Calculated properties

Formula, Space group, Case, Theory, Remark, Result
5-coordinated surface site of GaF₃ (01-12), -, "ligand transfer F* + NbCl5 → Cl* + NbFCl4, which hands Cl to a top Ga atom (originally bonded to 5 F), cell area 2.01 nm²", HSE06-D3(BJ)//r2SCAN+rVV10, r2SCAN+rVV10 missed its lab check on barriers; a lower path may exist; a more strongly bound state lies off this path; no saddle was found; the ligand ends on another atom, "overall activation energy with desorption included, taken as the largest climb from any state to a later one 1.22 eV"
Ta substituting for Si at the (113) twin boundary in C54 TiSi2, -, "one solute atom per 0.72 nm², with a the shortest axis and c the longest", DFT (PBEsol), not checked against measurements; the fracture surfaces are metastable, "change in ideal work of separation per segregant atom, Rice-Wang thermodynamic model, segregant at its most favourable site on either fracture surface (negative if embrittling) 0.01 eV"
clean (10-10)-oriented AlN surface, -, "surface Al atom (bonded to 3 N, and to Cl of the adsorbate; level with the adsorbate-free surface's top heavy atom; one of 2 alike) beside reacted Si2Cl6 (split into Cl4Si2 (on Al and N) and 2 × Cl (on Al)), adsorbate coverage of 1.08 per nm²", HSE06 ΔSCF on r2SCAN+rVV10 geometries, "its lab check passed, but had no case like this; other products may be lower", XPS chemical shift of Al 2p3/2 from the substrate component 1.80 eV
"conversion of the ethyl ligand to ethylidene, Ru(C2H5)Cp(CO)2* → Ru(CH3CH)Cp(CO)2* + H*, on Ru(0001) bearing 7.5 NH per nm²", -, A = 1.59 nm², harmonic transition-state theory on r2SCAN+rVV10//rev-vdW-DF2, "the same calculation in rev-vdW-DF2 missed its lab check on clean surfaces' barriers; the layer has a lower arrangement that the search missed; only an estimate, as no saddle converged; may be too fast, as any rise to the separated fragments isn't counted", "log10 of the rate constant of the forward reaction in s⁻¹ at 200 °C 8.1; log10 of the rate constant of the forward reaction in s⁻¹ at 300 °C 8.9; log10 of the rate constant of the forward reaction in s⁻¹ at 400 °C 9.5; log₁₀ of the reaction probability per gas-surface collision at 300 °C, without blocking by the layer 0.0"
amorphous In-Ga-Zn oxide (In:Ga:Zn = 2:3:1), -, "In atom (bonded to 6 O; 2.60 Å from the defect) at an O vacancy (charge +2; the missing O was bonded to 4 In; nearest metals In at 2.2 Å, In at 2.4 Å, In at 2.6 Å, Ga at 2.7 Å and In at 2.8 Å)", DFT (r2SCAN), "such values missed their lab check, which had only other elements; a learned potential made the glass", ¹¹⁵In quadrupole coupling C_Q (eQV_zz/h) 135 MHz; electric field gradient asymmetry parameter 0.33
cubic zinc telluride, F-43m, [100] tensile deformation with full transverse and shear relaxation, DFT (PBEsol), -, true stress at 15% tensile strain 7.59 GPa; true stress at 17.5% tensile strain 8.90 GPa; true stress at 20% tensile strain 10.1 GPa; true stress at 22.5% tensile strain 11.3 GPa; true stress at 25% tensile strain 12.4 GPa; true stress at 27.5% tensile strain 13.4 GPa
wurtzite gallium nitride, -, "Ca_Ga-V_N, charge +1, spin 1/2, about Cs symmetry, nucleus: Ga with 4 N at 1.93 to 1.99 Å, 3.04 Å from the atom with the most spin, mean of 2 alike", r2SCAN on HSE06 geometries, "rough, as it's sensitive to the k-mesh; the isotropic part lacks core polarization; in a test radical the isotropic part was over 25% off the all-electron value", isotropic hf interaction constant a of ⁶⁹Ga 34.1 MHz; axial hyperfine coupling constant b of ⁶⁹Ga (with A∥ = a + 2b) 1.87 MHz
clean GaAs(111)B-(2×2) surface, -, "reaction CBr4(g) → CBr3* + Br* (dissociative adsorption) at two atoms of one trimer (bare As and bare As), surface supercell of 1.66 nm²", transition-state theory on HSE06-D3(BJ)//r2SCAN+rVV10, r2SCAN+rVV10 missed its lab check on barriers; a structure isn't fully relaxed; the path was followed in a higher electronic state; this method's largest rise lies between other states, "lg(r/s⁻¹) per free surface site, gas → TS, 1 Torr, 400 °C -4.0; lg(r/s⁻¹) per free surface site, gas → TS, 1 Torr, 550 °C -2.8; lg(r/s⁻¹) per free surface site, gas → TS, 1 Torr, 700 °C -2.0; log10 of the rate constant in s⁻¹ from the adsorbed state at 400 °C 2.3; log10 of the rate constant in s⁻¹ from the adsorbed state at 550 °C 4.3; log10 of the rate constant in s⁻¹ from the adsorbed state at 700 °C 5.7"
ZnInGaO4, R3m, "Si on Zn's site, ordered model, charge +2", HSE06 (partly with r2SCAN force constants) + T-matrix, "not checked against measurements; the defect's scattering is probably a little low; a charged defect's resonance can depend on the cell's size; the real, disordered material conducts heat much less well", "f_res,min from the phonon scattering phase shifts, sharp or broad resonance 2.1 THz"
"Si(100)-(2×1), with one OH and one H on each dimer, and every OH on the same side of the row", -, "O atom (in C4H12O4Ti; bonded to C and Ti; accepting an H bond from O) of reacted Ti(OMe)4 (turned into C4H13O5Ti (with OH from the slab, on Si)), coverage 0.85 per nm²", r2SCAN on r2SCAN+rVV10 geometries, "the surface is metastable, as it has a lower form; other products may be lower", "ground-state q_Bader(O) -1.18 e; Bader charge on core-ionised O, counting the hole's positive charge -0.71 e; adsorbate's uptake of Bader electrons in response to core ionisation (overstates the charge transfer) 0.19"
anatase titanium dioxide, -, "Mg_Ti-N_O, charge 0, spin 1/2, about Cs symmetry, nucleus: Mg with 5 O at 1.95 to 2.09 Å, part of the defect, 2.71 Å from the atom with the most spin", DD-PBE0 on HSE06 geometries, -, ²⁵Mg nuclear quadrupole coupling constant 10.4 MHz; local spin population from Voronoi analysis -0.001 electrons
reactant complex of the gas-phase silylation Co(tmeda)Cl2 + SiHCl3 → Co(SiCl3)(tmeda)Cl + HCl, -, quartet; tmeda: tetramethylethylenediamine, ωB97M-V//ωB97X-D3(BJ), not checked against measurements, H − H(separated reactants) at 298 K -24.4 kJ mol⁻¹